compound, case, theory, remark, "EB(Hf 4f7/2) (adsorbate-free surface E_vac = 0, calibrated to one experimental line) [eV]"
monoclinic HfO2(-111) hydroxylated to 2.3 bridged and 2.3 terminal OH groups/nm², "surface Hf atom (bonded to 6 O, and to Cl of the adsorbate; 1.8 Å below the adsorbate-free surface's top heavy atom; one of 2 alike) beside the adsorbed product of the step O-H* + ZrCl4 → O-ZrCl3* + HCl, θ = 0.76 nm⁻²", r2SCAN ΔSCF on r2SCAN+rVV10 geometries, "its lab check passed, but had no case like this; its calibration, in a metal, may not carry over; the product may have lower forms; less sure for a transition metal in a compound", 21.46